First-principles data

compound; case; method; remark; result
Co_2 on clean Si(100)-p(2×2) with buckled dimers; most stable structure located, not reacted with the substrate; HSE06+D3(BJ)//r2SCAN+rVV10; "the same calculation in r2SCAN+rVV10 missed its lab check; an atom lies within the surface; the lowest form lies wholly beneath the top layer; the intact adatom is only metastable; rests on an intact structure that is metastable against reacting with the surface"; "per-atom dissociation energy of the supported cluster into isolated adatoms 0.71 eV; detachment energy of one atom to an isolated adatom 1.43 eV"
adsorbed Ta cluster of size n = 3 on Pt(111); most stable structure located, not reacted with the substrate; r2SCAN+rVV10; "this method missed its lab check; rests on an intact structure that is metastable against reacting with the surface; the program warned about an electronic state"; "per-atom dissociation energy of the supported cluster into isolated adatoms -0.54 eV; detachment energy of one atom to an isolated adatom -0.66 eV; energy per atom relative to the bulk metal 0.53 eV; cluster binding energy per atom with respect to atoms in vacuum (> 0 if bound) 7.77 eV"
Al_4 on clean Ge(100)-p(2×2) with buckled dimers; most stable structure located, not reacted with the substrate; DFT (PBEsol); "the same calculation in r2SCAN+rVV10 missed its lab check; the intact adatom is only metastable"; per-atom dissociation energy of the supported cluster into isolated adatoms 0.52 eV
supported Bi_5 cluster on bare β-phase Si₃N₄(0001); most stable structure located, not reacted with the substrate; r2SCAN+rVV10; "this method missed its lab check; the surface is metastable, as it has a lower form"; "per-atom dissociation energy of the supported cluster into isolated adatoms 0.65 eV; detachment energy of one atom to an isolated adatom 0.15 eV; cluster binding energy per atom with respect to atoms in vacuum (> 0 if bound) 3.48 eV; energy required to break up into separate 3- and 2-atom clusters on the surface -0.15 eV"
adsorbed Pd cluster of size n = 6 on Rh(111); most stable structure located, not reacted with the substrate; DFT (PBEsol); "the same calculation in r2SCAN+rVV10 missed its lab check; a larger cell may hold a lower, longer shape"; "per-atom dissociation energy of the supported cluster into isolated adatoms 0.47 eV; detachment energy of one atom to an isolated adatom 0.75 eV; energy per atom relative to the bulk metal 0.25 eV; cluster binding energy per atom with respect to atoms in vacuum (> 0 if bound) 4.19 eV; energy required to break up into separate 4- and 2-atom clusters on the surface 1.13 eV; energy required to break up into separate 3- and 3-atom clusters on the surface 1.14 eV"
a 2-atom Bi cluster on bare C54-TiSi2(001); lowest form found, including any reaction with the surface; DFT (PBEsol); "the same calculation in r2SCAN+rVV10 missed its lab check; it reacts with the surface, and a lower structure may well be missing; the thin slab distorts; the surface is metastable, as it has a lower form"; "per-atom dissociation energy of the supported cluster into isolated adatoms -0.35 eV; cluster binding energy per atom with respect to atoms in vacuum (> 0 if bound) 3.59 eV"
clean TiC(100) surface with an adsorbed Re_2 cluster; most stable structure located, not reacted with the substrate; DFT (PBEsol); the same calculation in r2SCAN+rVV10 missed its lab check; "per-atom dissociation energy of the supported cluster into isolated adatoms 0.34 eV; detachment energy of one atom to an isolated adatom 0.69 eV; energy per atom relative to the bulk metal 2.93 eV; cluster binding energy per atom with respect to atoms in vacuum (> 0 if bound) 5.86 eV"